Formula  Space group  Method  Formation energy [eV/atom]
Rb2MgHgF6  R-3m  DFT (r2SCAN)  -2.82
P2S8  P1  DFT (r2SCAN)  -0.07
CoNi<sub>2</sub>  #71  DFT (r2SCAN)  -0.01
Ca4AgZn4  I4/mmm  DFT (r2SCAN)  -0.24
Rh<sub>4</sub>SbTe<sub>7</sub>  #146  DFT (r2SCAN)  -0.46
ZrNbGa  #129  DFT (r2SCAN)  -0.50
TlV<sub>2</sub>Se<sub>2</sub>F  #123  DFT (r2SCAN)  -1.33
CrVO<sub>3</sub>(PO<sub>4</sub>)  #1  r2SCAN+U  -2.23
Pr2CdZn2  Immm  DFT (PBE)  -0.28
Lu<sub>4</sub>In<sub>2</sub>O<sub>9</sub>  #12  hybrid DFT (HSE06)  -2.90
Ba<sub>2</sub>CaPoO<sub>6</sub>  #225  r2SCANh  -2.37
As3 K1 Zn4  P4/mmm  r2SCAN+rVV10  -0.37